non-crystalline Ga-Zn oxide of metal composition Ga:Zn = 1:5, Zn atom (neighbours O at 1.96, 1.97 and 2.22 Å; nearest metal Zn at 2.60 Å; 2.19 Å from the defect) with the most spin in its sphere at an O vacancy holding one H (charge 0; as H on metal; the missing O was bonded to 4 Zn; nearest metals Zn at 1.9 Å, Zn at 1.9 Å, Zn at 2.2 Å, Zn at 2.7 Å and Zn at 2.9 Å) / DFT (r2SCAN) (remark: not checked against measurements; a learned potential made the glass; it may ionize in a larger cell; the isotropic part lacks core polarization; this form is never the stable one in HSE06) / isotropic part of the ⁶⁷Zn hyperfine interaction 338 MHz / principal value of A(⁶⁷Zn) with the smallest magnitude 327 MHz / intermediate-magnitude principal value of the ⁶⁷Zn hyperfine tensor 331 MHz / principal ⁶⁷Zn hyperfine coupling constant of largest magnitude 356 MHz
low-density amorphous InGaZnO<sub>4</sub> (5.24 g/cm³), Zn atom (neighbours O at 1.88 and 1.95 Å; H at 1.75 Å; nearest metal Ga at 2.83 Å; 1.74 Å from the defect) at an O vacancy holding one H (charge 0; as H on metal; the missing O was bonded to 2 In, 1 Ga and 1 Zn; nearest metals Zn at 1.7 Å, Ga at 1.9 Å, In at 2.3 Å, In at 2.6 Å and In at 3.9 Å) / HSE06 on r2SCAN geometries (remark: not checked against measurements; a learned potential made the glass; the isotropic part lacks core polarization; this form is never the stable one in HSE06) / isotropic part of the ⁶⁷Zn hyperfine interaction 113 MHz / principal value of A(⁶⁷Zn) with the smallest magnitude 104 MHz / intermediate-magnitude principal value of the ⁶⁷Zn hyperfine tensor 105 MHz / principal ⁶⁷Zn hyperfine coupling constant of largest magnitude 131 MHz